- amorphous SiO2 with 4.1 OH per nm², band of the twist of CH2 bonded to C and N (mixed with the wag of CH2 bonded to C and N; one mode per cell) at the reacting site after the step (O)2Hf(NEtMe)2* + H2O → (O)2Hf(NEtMe)(OH)* + HNEtMe (earlier: Hf(NEtMe)4 binds at O-H and loses NEtMe as HNEtMe, then the grafted group loses NEtMe as HNEtMe to another O-H), 1.5 nm² cell: DFT-PBEsol (remark: such values missed their lab check in r2SCAN+rVV10; one small patch, and a learned potential made the glass; the product may have lower forms) band position (harmonic approximation) 1286 cm⁻¹